First-principles data

## α-cristobalite SiO2(101) with 4.9 single silanols per nm², etch step (*O)3Si(CH3) + OH(g) → (*O)3Si(CH2•) + H2O(g) (OH• taking H), 1.63 nm² cell
transition-state theory on RPBE//r²SCAN+rVV10 results
remark: r2SCAN+rVV10 missed its lab check on barriers; a barrierless path may exist; semilocal DFT tends to lower or remove radicals' barriers
log base 10 of the number of barrier crossings per second per open site from the gas at 250 °C and 1 Torr: 5.0
log base 10 of the number of barrier crossings per second per open site from the gas at 600 °C and 1 Torr: 4.0

## Si(100)-(2×1), with one H on each dimer atom, reaction Si-H* + WCl5 → Si-WCl4* + HCl (ligand exchange on a hydrogen-ended surface), 1.18 nm² cell
transition-state theory on rev-vdW-DF2//r²SCAN+rVV10 results
remark: not checked against measurements
decadic logarithm of the rate of passage over the barrier (s⁻¹ per empty site) starting from gas at 1 Torr and 100 °C: -2.3
decadic logarithm of the rate of passage over the barrier (s⁻¹ per empty site) starting from gas at 1 Torr and 200 °C: -1.8
decadic logarithm of the rate of passage over the barrier (s⁻¹ per empty site) starting from gas at 1 Torr and 300 °C: -1.4
decadic logarithm of the rate of passage over the barrier (s⁻¹ per empty site) starting from gas at 1 Torr and 400 °C: -1.2
base-10 logarithm of the forward reaction rate constant (s⁻¹) from the adsorbed complex at 100 °C: 0.6
base-10 logarithm of the forward reaction rate constant (s⁻¹) from the adsorbed complex at 200 °C: 3.2

## slab of Ge(111) whose top-layer atoms are each capped with one H, etch step (*Ge)GeHCl2 + HCl(g) → *GeH + GeHCl3(g) (HCl breaking the last Ge-Ge back bond), computational cell spanning 1.25 nm² in the surface plane
transition-state theory on r²SCAN+rVV10 results
remark: this method missed its lab check on barriers; a lower path may exist
log base 10 of the number of barrier crossings per second per open site from the gas at 25 °C and 1 Torr: -24.3
log base 10 of the number of barrier crossings per second per open site from the gas at 250 °C and 1 Torr: -12.6
log base 10 of the number of barrier crossings per second per open site from the gas at 600 °C and 1 Torr: -6.3
log10 k (k in s⁻¹, reaction from the adsorbed state, 25 °C): -19.6
log10 k (k in s⁻¹, reaction from the adsorbed state, 250 °C): -6.5

## InN(0001)-(2×2)-In_ad, clean surface, reaction NH2N(CH3)2(g) → NH2* + N(CH3)2* (dissociative adsorption; NH2 goes to the In rest atom and N(CH3)2 to the In adatom) at an adatom and the nearest rest atom (bare In and bare In), cell cross-section 1.30 nm² parallel to the surface
transition-state theory on HSE06-D3(BJ)//r²SCAN+rVV10 results
remark: r2SCAN+rVV10 missed its lab check on barriers; its electronic state is in doubt
decadic logarithm of the rate per available site in 1/s, from the gas phase over the barrier, at 1 Torr and 400 °C: 4.2
decadic logarithm of the rate per available site in 1/s, from the gas phase over the barrier, at 1 Torr and 550 °C: 3.7
decadic logarithm of the rate per available site in 1/s, from the gas phase over the barrier, at 1 Torr and 700 °C: 3.3